Calculated properties

r²SCAN with HSE06's shift run on TiO2-HfO2-La2O3 glass (35.4 mol% HfO2 and 14.3 mol% La2O3, balance TiO2) (remark: a learned potential made the glass) finished: theoretical E_g (Tauc) = 4.38 eV, n at 633 nm = 2.187
r²SCAN with HSE06's shift run on Si0.77Na0.23O1.655 glass (remark: a learned potential made the glass) finished: theoretical E_g (Tauc) = 6.47 eV, n at 633 nm = 1.465
r²SCAN with HSE06's shift run on Y2O3-HfO2-ZrO2 glass (28.6 mol% HfO2 and 21.1 mol% ZrO2, balance Y2O3) (remark: a learned potential made the glass) finished: theoretical E_g (Tauc) = 5.29 eV, n at 633 nm = 2.032
r²SCAN with HSE06's shift run on La2O3-doped ZrO2 glass (23.5 mol% La2O3) (remark: a learned potential made the glass) finished: theoretical E_g (Tauc) = 5.15 eV, n at 633 nm = 2.118
r²SCAN with HSE06's shift run on amorphous Ta88Si12 oxide (remark: a learned potential made the glass) finished: theoretical E_g (Tauc) = 4.74 eV, n at 633 nm = 2.039
r²SCAN with HSE06's shift run on Ge16Se84 glass (remark: a learned potential made the glass; this method failed a lab check: Tauc gap, between like materials) finished: theoretical E_g (Tauc) = 1.64 eV
r²SCAN with HSE06's shift run on Ta2O5-HfO2-SiO2-SrO glass (33.3 mol% HfO2, 11.6 mol% SiO2 and 10.1 mol% SrO, balance Ta2O5) (remark: a learned potential made the glass) finished: theoretical E_g (Tauc) = 4.90 eV, n at 633 nm = 2.010
r²SCAN with HSE06's shift run on ZrO2-Ta2O5-HfO2 glass (15.6 mol% Ta2O5 and 11.6 mol% HfO2, balance ZrO2) (remark: a learned potential made the glass) finished: theoretical E_g (Tauc) = 4.81 eV, n at 633 nm = 2.186
r²SCAN with HSE06's shift run on As31Sb15Se54 glass (remark: a learned potential made the glass; this method failed a lab check: Tauc gap, between like materials) finished: theoretical E_g (Tauc) = 1.37 eV
r²SCAN with HSE06's shift run on amorphous Al37Hf35La28 oxide (remark: a learned potential made the glass) finished: theoretical E_g (Tauc) = 5.82 eV, n at 633 nm = 1.935
r²SCAN with HSE06's shift run on Si0.64Al0.31B0.05OxNy glass (N/(N+O) = 0.58) (remark: a learned potential made the glass) finished: theoretical E_g (Tauc) = 4.83 eV, n at 633 nm = 1.843
r²SCAN with HSE06's shift run on Sn0.5Si0.3Ge0.2O2 glass (remark: a learned potential made the glass) finished: theoretical E_g (Tauc) = 3.21 eV, n at 633 nm = 1.801
r²SCAN with HSE06's shift run on amorphous Si50Ba25P25 oxide (remark: a learned potential made the glass) finished: theoretical E_g (Tauc) = 6.90 eV, n at 633 nm = 1.570
r²SCAN with HSE06's shift run on Si0.7Al0.3OxNy glass (N/(N+O) = 0.15) (remark: a learned potential made the glass) finished: theoretical E_g (Tauc) = 5.76 eV, n at 633 nm = 1.610
r²SCAN with HSE06's shift run on Ge10Sb10Si22Te58 glass (remark: a learned potential made the glass; this method failed a lab check: Tauc gap, between like materials) finished: theoretical E_g (Tauc) = 0.932 eV
r²SCAN with HSE06's shift run on HfO2-Al2O3-MgO-TiO2 glass (21.2 mol% MgO, 17.6 mol% Al2O3 and 15.3 mol% TiO2, balance HfO2) (remark: a learned potential made the glass) finished: theoretical E_g (Tauc) = 4.18 eV, n at 633 nm = 1.987